compound  case  theory  remark  result
clean (001) face of HfO2 in the monoclinic phase  Si atom (bonded to 4 O, and to O of the surface) of intact adsorbed Si(OEt)4, coverage = 0.95/nm2  HSE06 ΔSCF on r2SCAN+rVV10 geometries  not checked against measurements; the surface is metastable, as it has a lower form; partly dissociated, with a bond stretched by over 18%; at best metastable, as a reacted form is lower  core-level Si 2p3/2 binding-energy shift (relative to Si bonded to 4 O in gaseous Si(OEt)4) 0.61 eV
β-Si3N4(0001) with 6.0 NH2 and 6.0 NH per nm²  Si atom (in a molecule with no bond to the surface; bonded to 2 H and 2 N) of intact adsorbed SiH2(NHtBu)2, coverage 0.67 per nm²  HSE06 ΔSCF on r2SCAN+rVV10 geometries  not checked against measurements  core-level Si 2p3/2 binding-energy shift (relative to Si bonded to 2 H and 2 N in gaseous SiH2(NHtBu)2) -1.12 eV